Calculated properties

the gas-phase reaction AlBr → Al + Br by r²SCAN-D4//PBE0-D3(BJ) (remark: not checked against measurements) => reaction enthalpy at 298 K 435.9 kJ/mol
vapor-phase conversion of HfCl$_{4}$ and CH$_{3}$ into HfCl$_{3}$ and CH$_{3}$Cl by an abstraction mechanism by ωB97M-V//ωB97X-D3(BJ) (remark: this method missed its lab check on transition metals' reaction enthalpies; strong spin-orbit coupling is left out) => enthalpy of reaction at 298 K 142.8 kJ/mol, ΔG$_{rxn}$ (100 °C, 1 bar) 136.2 kJ/mol, ΔG$_{rxn}$ (200 °C, 1 bar) 135.0 kJ/mol, ΔG$_{rxn}$ (300 °C, 1 bar) 134.1 kJ/mol, ΔG$_{rxn}$ (400 °C, 1 bar) 133.5 kJ/mol